compound & space group & functional & r2SCAN band gap with spin-orbit coupling [eV] \\
\hline
cubic SrBa$_2$TeO$_6$ & Fm$\bar{3}$m & r²SCAN + SOC & 4.30 \\
tetragonal YbCaCs$_2$Sb$_2$ & P$\bar{4}$m2 & r²SCAN + SOC & 0.00 \\
monoclinic AuLiBr$_4$ & P2$_1$/c & r²SCAN + SOC & 1.10 \\
tetragonal ZnMgLi$_2$As$_2$ & P$\bar{4}$m2 & r²SCAN + SOC & 1.50 \\